We ran HSE06+D3 on BiSeCl (space group Pnma) and found that its net spin moment is 0.0 μB per atom.
When Au2TeS (space group Cm) is calculated with r2SCAN+D4, the net spin moment is 0.0 μB per atom.
When ScGa3N4 (space group Cm) is calculated with HSE06, the net spin moment is 0.0 μB per atom.
We ran r2SCAN on MnPd2Cu5 (space group Pbam) and found that its net spin moment is 0.0 μB per atom.
When orthorhombic Ca1 O4 Tm2 (space group #62) is calculated with HSE06 (remark: 4f moments left out), the net spin moment is 0.0 μB per atom.
We ran HSEsol on Ga2SnTe (space group I-42d) and found that its net spin moment is 0.0 μB per atom.
When orthorhombic Ga1 Pr3 Se2 (space group #71) is calculated with r2SCAN (remark: 4f moments left out), the net spin moment is 0.0 μB per atom.
When C15 CaNi2 (space group Fd-3m) is calculated with r2SCAN (remark: the magnetic order is undecided), the net spin moment is 0.1 μB per atom.
When delafossite CuRhO2 (space group R-3m) is calculated with r2SCAN, the net spin moment is 0.0 μB per atom.
When rhombohedral Ba1 La3 Se4 (space group #166) is calculated with r2SCAN+rVV10, the net spin moment is 0.0 μB per atom.
When orthorhombic K1 Li2 P1 (space group #59) is calculated with r2SCAN+rVV10, the net spin moment is 0.0 μB per atom.
When orthorhombic La2 Pb1 Zn5 (space group #63) is calculated with r2SCAN, the net spin moment is 0.0 μB per atom.
We ran r2SCAN on cubic Ti1 W1 (space group #227) and found that its net spin moment is 0.4 μB per atom.
When Nb6PtGe (space group Pm-3) is calculated with r2SCAN+rVV10 (remark: the magnetic order is undecided), the net spin moment is 0.2 μB per atom.
When orthorhombic Mo1 Ta1 Te4 (space group #31) is calculated with r2SCAN+rVV10, the net spin moment is 0.0 μB per atom.
As measured, FeSi (phase not stated) has a saturation moment per atom of 0.1 μB (5 K, disordered alloy, per Fe atom, magnetisation measurements). We ran LDA on ε-FeSi and found that its net spin moment is 0.0 μB per atom.
When trigonal La1 Ni2 Sc1 Si2 (space group #164) is calculated with r2SCAN, the net spin moment is 0.0 μB per atom.
When Aurivillius-phase Bi2W2O9 (space group #60) is calculated with r2SCAN+rVV10, the net spin moment is 0.0 μB per atom.
When cubic Pb2MgTeO6 is calculated with r2SCAN, the net spin moment is 0.0 μB per atom.
When monoclinic Bi1 Li1 O6 Si2 (space group #15) is calculated with HSE06, the net spin moment is 0.0 μB per atom.
We ran r2SCAN on triclinic C4 Hf4 Zr1 (space group #2) and found that its net spin moment is 0.0 μB per atom.
We ran r2SCAN+rVV10 on hexagonal As2 In2 Rb1 (space group #194) and found that its net spin moment is 0.0 μB per atom.
We ran r2SCAN on K3VO4 (space group I-42m) and found that its net spin moment is 0.0 μB per atom.
We ran r2SCAN on GeSiO4 (space group C2221) and found that its net spin moment is 0.0 μB per atom.
We ran r2SCAN on MnFe5 (space group Cmmm) and found that its net spin moment is 2.8 μB per atom.
When trigonal As4 Cu4 Sr3 (space group #164) is calculated with r2SCAN, the net spin moment is 0.0 μB per atom.
When tetragonal Ba1 La2 O7 Sc2 (space group #136) is calculated with r2SCAN, the net spin moment is 0.0 μB per atom.
We ran HSE06 on ScAl(BO3)2 (space group R-3) and found that its net spin moment is 0.0 μB per atom.
When Fe10GaB3 (space group Fm-3m) is calculated with r2SCAN, the net spin moment is 1.7 μB per atom.
We ran r2SCAN on orthorhombic Hf1 S2 (space group #62) and found that its net spin moment is 0.0 μB per atom.
We ran r2SCAN on orthorhombic Cl4 Mn1 Na2 (space group #55) and found that its net spin moment is 0.0 μB per atom.
We ran r2SCAN on tetragonal Sn1 Zr8 (space group #139) and found that its net spin moment is 0.0 μB per atom.